Computed values

* Ba2 Bi1 In1 O6 (I4/mmm): r²SCAN crystallographic density Dx 7.59 g/cm3, decomposition energy ΔEd (compound minus competing phases) 12 meV per atom, cohesive energy of the solid 4.71 eV atom⁻¹
* Mg3 O5 Ti2 (I4/mmm): r²SCAN crystallographic density Dx 4.38 g/cm3, decomposition energy ΔEd (compound minus competing phases) 97 meV per atom, cohesive energy of the solid 5.68 eV atom⁻¹, electronic density of states at the Fermi level N(EF) 0.26 per eV per atom
* tungsten aluminum boride (Cmcm): r²SCAN crystallographic density Dx 10.65 g/cm3, decomposition energy ΔEd (compound minus competing phases) -19 meV per atom, cohesive energy of the solid 6.24 eV atom⁻¹, electronic density of states at the Fermi level N(EF) 0.19 per eV per atom
* triclinic Mn4Al11: r²SCAN crystallographic density Dx 4.02 g/cm3, decomposition energy ΔEd (compound minus competing phases) 9 meV per atom, cohesive energy of the solid 3.72 eV atom⁻¹, electronic density of states at the Fermi level N(EF) 0.30 per eV per atom
* Cl5 Mg4 P1 (C2/m): r2SCAN+rVV10 crystallographic density Dx 2.41 g/cm3, decomposition energy ΔEd (compound minus competing phases) 49 meV per atom, cohesive energy of the solid 3.56 eV atom⁻¹
* ThSnS4 (I41/a): r2SCAN+rVV10 crystallographic density Dx 5.52 g/cm3, decomposition energy ΔEd (compound minus competing phases) 85 meV per atom, cohesive energy of the solid 5.03 eV atom⁻¹
* Heusler ScPt2In: r²SCAN crystallographic density Dx 13.02 g/cm3, decomposition energy ΔEd (compound minus competing phases) 12 meV per atom, cohesive energy of the solid 5.44 eV atom⁻¹, electronic density of states at the Fermi level N(EF) 0.43 per eV per atom
* Ni1 Ru1 Y2 (Fm-3m): r²SCAN crystallographic density Dx 7.20 g/cm3, decomposition energy ΔEd (compound minus competing phases) 10 meV per atom, cohesive energy of the solid 5.14 eV atom⁻¹, electronic density of states at the Fermi level N(EF) 0.35 per eV per atom
* CoNi2Al3 (P-3m1): r²SCAN crystallographic density Dx 6.07 g/cm3, decomposition energy ΔEd (compound minus competing phases) 12 meV per atom, cohesive energy of the solid 4.76 eV atom⁻¹, electronic density of states at the Fermi level N(EF) 0.28 per eV per atom
* K1 O5 Se1 V1 (P2_1/c): r²SCAN crystallographic density Dx 2.83 g/cm3, decomposition energy ΔEd (compound minus competing phases) 17 meV per atom, cohesive energy of the solid 4.65 eV atom⁻¹
* Ba1 Si2 Tc4 (Cmmm): GGA-PBE crystallographic density Dx 7.23 g/cm3, cohesive energy of the solid 5.76 eV atom⁻¹, electronic density of states at the Fermi level N(EF) 0.88 per eV per atom
* La1 Os1 Tc3 Th1 (P-3m1): GGA-PBE crystallographic density Dx 12.14 g/cm3, decomposition energy ΔEd (compound minus competing phases) 45 meV per atom, cohesive energy of the solid 6.69 eV atom⁻¹, electronic density of states at the Fermi level N(EF) 0.79 per eV per atom